Task: estimate the rev-vdW-DF2 result for *Al(CH3)2ClI → *Al(CH3)2I + *Cl on the Al/Sc-terminated Al3Sc(111) facet.
Answer: breaking Al-Cl bond distance at the TS 2.60 Å, magnitude of the imaginary vibrational wavenumber at the saddle point, slab kept rigid 51 cm-1, q_Bader(ads) at the TS -0.83 e and ΔZPE‡ (forward) -0.01 eV

Q: What does rev-vdW-DF2 give for the formation of Al(CH3CH(CH3)O)Cl* and Cl* from Al(CH3CH(CH3)O)Cl2* on the Al-terminated (110) facet of γ-phase TiAl?
A: The breaking Al-Cl bond distance at the TS is 3.16 Å, the magnitude of the imaginary vibrational wavenumber at the saddle point, slab kept rigid is 64 cm-1, the q_Bader(ads) at the TS is -1.46 e and the ΔZPE‡ (forward) is -0.01 eV.

Task: estimate the rev-vdW-DF2 result for Cl ligand detachment on Al-terminated RuAl(100) (Al(N(CH3)2)Cl → Al(N(CH3)2) + Cl, all species adsorbed).
Answer: breaking Al-Cl bond distance at the TS 3.48 Å, magnitude of the imaginary vibrational wavenumber at the saddle point, slab kept rigid 45 cm-1, q_Bader(ads) at the TS -1.16 e and ΔZPE‡ (forward) -0.03 eV